Simulation summary

Within r2SCAN, neutral Cu in an interstitial position (Cu_i) in Al3AsP2 (P3m1, #156) (supercell size: 24 atoms) (remark: doubtful) is found to have a net spin moment of the cell of 0.220 μB and a largest spin moment on one atom of 0.018 μB.
In the lab, MgO (Fm-3m) shows a mean surface energy of 1 J/m² (298 K, in vacuum). Within PBEsol, a (11-20)-oriented surface of B4 MgO (thickness t = 6.6 Å) is found to have a surface energy of 1.46 J/m².
A (110) film of GaBi (about 13 Å thick) was studied in SCAN, where its calculated band gap equals 0.00 eV.
Within EAM (force field), Ag2Mg (Immm, #71) (remark: doubtful: it relaxed to a cell whose proportions differ from the given one's by over 8%) is found to have a volume of 18.6 Å³ per atom.
HfO10Sc3YZr (Cm, #8) was studied in PBE, where its volume equals 14.2 Å³ per atom.
Ga replacing Si (Ga_Si) in ordered ZrSi0.5Ge0.5 (Pmn21, #31) (with 25% gallium) was studied in PBEsol, where its density of states within about 0.4 eV of the Fermi level equals 0.341 states/eV per atom.
Within r2SCAN, Ge replacing Si (Ge_Si) (next to 2 Hf, 6 Si, 1 Ti and 3 W) in ordered Ti0.5Hf0.5WSi2 (Pmm2, #25) (with 6.25% germanium) (remark: doubtful: the cells may differ in a second way, such as a distortion that only some of them made, so their differences needn't come from the stated change) is found to have a density of states within about 0.4 eV of the Fermi level of 0.492 states/eV per atom.
Within PET-OMAD-S (machine-learned potential), a (110)-oriented surface of PbSnTe2 (P4/mmm, #123) (thickness t = 19.4 Å) is found to have a surface energy of 0.20 J/m².